Formula; Case; Theory; Remark; Thermodynamic energy threshold E_thr at 0 K [eV]
gas-phase negative ion formation via e⁻ + CH2FCF3 → CH2FCF2 + F⁻; parent molecule: 1,1,1,2-tetrafluoroethane; CCSD(T)//ωB97X-D3(BJ); not checked against measurements; 2.05
ion-pair production in the gas phase (e + SiHClBr2 → SiHBr2⁺ + Cl⁻ + e); -; B2GP-PLYP-D3(BJ)//ωB97X-D3(BJ); not checked against measurements; 8.62
the gas-phase dissociative electron attachment e⁻ + WO → W⁻ + O; -; CCSD(T)//ωB97X-D3(BJ); "not checked against measurements; some of this molecule's thresholds have a large triples correction; includes a large, rough spin-orbit shift; a ground state's spin is unsure"; 6.31
gas-phase electron-impact dissociative ionization IrH(PF3)3 + e⁻ → H⁺ + Ir(PF3)3 + 2e⁻; -; r2SCAN-D4//ωB97X-D3(BJ); not checked against measurements; 17.01
gas-phase dissociative ionization e⁻ + InMe2(O2CH) → InMe(O2CH) + CH3⁺ + 2 e⁻; -; B2GP-PLYP-D3(BJ)//ωB97X-D3(BJ); not checked against measurements; 12.49
the gas-phase ion-pair formation e⁻ + AlCl(OH2) → AlCl⁻ + H2O⁺ + e⁻; -; PBE0-D3(BJ)//ωB97X-D3(BJ); not checked against measurements; 12.46
dissociative (e,2e) ionization of gas-phase Mo(CO)3(PF3) to PF3⁺ and neutral Mo(CO)3; -; r2SCAN-D4//ωB97X-D3(BJ); not checked against measurements; 12.50
the gas-phase dissociative ionization e⁻ + Co(SiCl3)(CO)3 → Co(SiCl3)(CO)2⁺ + CO + 2 e⁻; -; r2SCAN-D4//ωB97X-D3(BJ); "not checked against measurements; the double hybrid and the other functionals disagree"; 9.27
gas-phase negative ion formation via e⁻ + C2H5 → CH3CH + H⁻; parent molecule: ethyl radical; CCSD(T)//ωB97X-D3(BJ); "not checked against measurements; a ground state's spin is unsure"; 3.85
the gas-phase dissociative electron attachment e⁻ + AlMe2(CF3) → AlMe(CF3)⁻ + CH3; -; ωB97M-V//ωB97X-D3(BJ); not checked against measurements; 1.88
gas-phase dissociative electron attachment e⁻ + Mo(PhEt)(CO) → Mo(PhEt)⁻ + CO; PhEt: ethylbenzene; ωB97M-V//ωB97X-D3(BJ); not checked against measurements; 1.47
gas-phase ion-pair formation e⁻ + SnCl3(dmae) → SnCl3⁻ + dmae⁺ (rearranged) + e⁻; dmae: 2-dimethylaminoethoxo; r2SCAN-D4//ωB97X-D3(BJ); not checked against measurements; 4.55
the gas-phase dissociative electron attachment e⁻ + Si(NMe2)3(OEt) → Si(NMe2)2(OEt) + NMe2⁻; -; ωB97M-V//ωB97X-D3(BJ); not checked against measurements; 3.92
OH⁻ + Hf DEA channel of gaseous Hf(OH); -; PBE0-D3(BJ)//ωB97X-D3(BJ); "not checked against measurements; an atom's spin-orbit lowering may be too small"; 3.98
gas-phase dissociative electron attachment e⁻ + Zn(tBu)2 → Zn(tBu) + tBu⁻; -; B2GP-PLYP-D3(BJ)//ωB97X-D3(BJ); not checked against measurements; 2.50
gas-phase electron-impact dissociative ionization SiFClBr2 + e⁻ → Br⁺ + SiFClBr + 2e⁻; -; B2GP-PLYP-D3(BJ)//ωB97X-D3(BJ); not checked against measurements; 15.60
the gas-phase dissociative ionization e⁻ + MoF5(NCO) → MoF5⁺ + NCO + 2 e⁻; -; ωB97M-V//ωB97X-D3(BJ); not checked against measurements; 12.41
Zn⁺ + O2CH⁻ ion-pair channel in electron collisions with gas-phase Zn(O2CH); -; ωB97M-V//ωB97X-D3(BJ); not checked against measurements; 8.10
gas-phase ion-pair formation e⁻ + Rh(EtCp) → Rh⁺ + EtCp⁻ + e⁻; -; B2GP-PLYP-D3(BJ)//ωB97X-D3(BJ); "not checked against measurements; an atom's spin-orbit lowering may be too small"; 8.85
gas-phase dissociative ionization e⁻ + CH2=CMeCOOMe → CH3C(CH2)C(O)OCH2 + H⁺ + 2 e⁻; parent molecule: methyl methacrylate; PBE0-D3(BJ)//ωB97X-D3(BJ); a structure keeps a stray imaginary mode; 17.65
the gas-phase dissociative ionization e⁻ + ZnMe(NEtMe) → Zn(NEtMe) + CH3⁺ + 2 e⁻; -; ωB97M-V//ωB97X-D3(BJ); not checked against measurements; 13.03
dissociative electron capture by Mn(OH)2 in the gas phase giving Mn(OH) + OH⁻; -; PBE0-D3(BJ)//ωB97X-D3(BJ); not checked against measurements; 2.66
gas-phase dissociative ionization e⁻ + SnMe3(iPr) → SnMe2(iPr)⁺ + CH3 + 2 e⁻; -; ωB97M-V//ωB97X-D3(BJ); not checked against measurements; 9.19
gas-phase dissociative electron attachment e⁻ + Ir(EtCp)(cod) → Ir(EtCp)⁻ + cod; cod: 1,5-cyclooctadiene; B2GP-PLYP-D3(BJ)//ωB97X-D3(BJ); not checked against measurements; 4.59